DFT results

Formula	System	Theory	Remark	Result
monolayer HfSSe on monolayer ZrS2, Se-Hf-S from the bottom, in AbC BcA stacking	atomic planes listed from the bottom, A/B/C for anions, layers strained to share one in-plane unit cell	HSE06 on r²SCAN+rVV10 geometries	not checked against measurements	Ev(Γ) vs. top-surface vacuum level -6.322 eV; wavefunction weight on layer 1 from the bottom at the valence band edge Ev 0.00 %; wavefunction weight on layer 2 from the bottom at the valence band edge Ev 100 %; EC(M) − E_vac,top -5.055 eV; fraction of the CBM probability density in layer 1 from the bottom 86 %; fraction of the CBM probability density in layer 2 from the bottom 14 %
bilayer of GaSe-type Ga2SeTe (Te-Ga-Ga-Se from the bottom) on SnSe2 in AbC BaaB stacking	atomic planes listed from the bottom, A/B/C for anions, layers strained to share one in-plane unit cell	rev-vdW-DF2 with spin-orbit coupling	not checked against measurements; rough, as the gap is nearly or fully closed	Ev(Γ) vs. top-surface vacuum level -5.150 eV; wavefunction weight on layer 1 from the bottom at the valence band edge Ev 0.00 %; wavefunction weight on layer 2 from the bottom at the valence band edge Ev 100 %; EC(M) − E_vac,top -5.467 eV; fraction of the CBM probability density in layer 1 from the bottom 96 %; fraction of the CBM probability density in layer 2 from the bottom 4 %
a 6-layer stack of WSe2 in AbA BcB CaC AbA CaC AbA stacking	sites lettered from the bottom, anions in capitals	LDA	not checked against measurements	valence band edge referenced to the upper vacuum level -5.101 eV; E_CBM − E_vac (top side) -4.179 eV
a bilayer of SnSSe (Se-Sn-S from the bottom) on PtSe2 in AbC AcB stacking	sites lettered from the bottom, anions in capitals, strained to a common lattice	optB86b-vdW	not checked against measurements	valence band edge referenced to the upper vacuum level -5.859 eV; E_CBM − E_vac (top side) -5.607 eV
5-layer stack of InSe in AbbA BccB CaaC AbbA CaaC stacking	bottom-up stacking notation, uppercase anions	rev-vdW-DF2 with spin-orbit coupling	not checked against measurements	valence-band maximum (VBM) energy referenced to the upper vacuum level, at a fraction 0.12 of the path from Γ to K -5.558 eV; wavefunction weight on layer 1 from the bottom at the valence band edge Ev 11 %; wavefunction weight on layer 2 from the bottom at the valence band edge Ev 24 %; wavefunction weight on layer 3 from the bottom at the valence band edge Ev 30 %; wavefunction weight on layer 4 from the bottom at the valence band edge Ev 24 %; wavefunction weight on layer 5 from the bottom at the valence band edge Ev 12 %
α-In2Se3-type In2S3 bilayer with AcBbA BcCaB stacking and the fourfold-coordinated cations of both layers next to the interface	under a normal load of 1 GPa, stacking sequence read from the bottom, uppercase = anion	r²SCAN+rVV10	not checked against measurements; a layer's own planes slip at some shifts, so it may keep its form only by symmetry	valence band edge position EV relative to E_vac above the slab (at 0.29 of the path from Γ to M) -7.400 eV; wavefunction weight on layer 1 from the bottom at the valence band edge Ev 100 %; wavefunction weight on layer 2 from the bottom at the valence band edge Ev 0.00 %; E_CBM at Γ w.r.t. the vacuum above the top surface -6.012 eV; fraction of the CBM probability density in layer 1 from the bottom 46 %; fraction of the CBM probability density in layer 2 from the bottom 54 %
bilayer CdI2 with parallel AbC AbC stacking	bottom-up stacking notation, uppercase anions	rev-vdW-DF2	not checked against measurements	valence band edge referenced to the upper vacuum level -6.407 eV; E_CBM − E_vac (top side) -4.157 eV
PtSSe (S-Pt-Se from the bottom) on PtSe2 bilayer in AbC AbC stacking	atomic planes listed from the bottom, A/B/C for anions, layers strained to share one in-plane unit cell	rev-vdW-DF2	not checked against measurements	valence band edge referenced to the upper vacuum level -4.826 eV; E_CBM − E_vac (top side) -4.527 eV
α-In2Se3-type Al2Se3 bilayer with AcBbA BcCaB stacking and the fourfold-coordinated cations of both layers next to the interface	bottom-up stacking notation, uppercase anions	optB86b-vdW	not checked against measurements	valence band edge referenced to the upper vacuum level -6.590 eV; E_CBM − E_vac (top side) -5.053 eV
antiparallel bilayer of MoGe2N4 in AbBcBbA CbBaBbC stacking	bottom-up stacking notation, uppercase anions	HSE06 on r²SCAN+rVV10 geometries	not checked against measurements	Ev(Γ) vs. top-surface vacuum level -5.840 eV; wavefunction weight on layer 1 from the bottom at the valence band edge Ev 50 %; wavefunction weight on layer 2 from the bottom at the valence band edge Ev 50 %; energy of the conduction band bottom at K with the top-side vacuum level set to zero -4.472 eV; fraction of the CBM probability density in layer 1 from the bottom 50 %; fraction of the CBM probability density in layer 2 from the bottom 50 %
bilayer of α-In2Se3-type Al2Te3 (fourfold side down) in AbBcA BaAcB stacking	bottom-up stacking notation, uppercase anions	LDA	not checked against measurements; rough, as the gap is nearly or fully closed	valence band edge referenced to the upper vacuum level -5.699 eV; E_CBM − E_vac (top side) -5.686 eV
bilayer of MoSiGeN4 (N-Si-N-Mo-N-Ge-N from the bottom) in AbBcBbA CaAbAaC stacking	bottom-up stacking notation, uppercase anions	r²SCAN+rVV10	not checked against measurements	Ev(Γ) vs. top-surface vacuum level -5.812 eV; wavefunction weight on layer 1 from the bottom at the valence band edge Ev 1 %; wavefunction weight on layer 2 from the bottom at the valence band edge Ev 99 %; energy of the conduction band bottom at K with the top-side vacuum level set to zero -5.001 eV; fraction of the CBM probability density in layer 1 from the bottom 100 %; fraction of the CBM probability density in layer 2 from the bottom 0.00 %